{"compound": "hexagonal TaWC2", "space_group": "#187", "system": "(11-20)-oriented surface, 7.4 Å film", "method": "HSEsol", "remark": "doubtful: it includes the strain energy of another functional's geometry", "E_surf [J/m2]": 3.6}
{"compound": "tetragonal Ta3NbMo2", "space_group": "#123", "system": "neutral antisite niobium on the tantalum sublattice (8-fold site), 24-atom cell", "method": "r2SCAN+SOC", "mean density of states in a window of roughly ±0.4 eV centred on EF [states/eV per atom]": 0.958}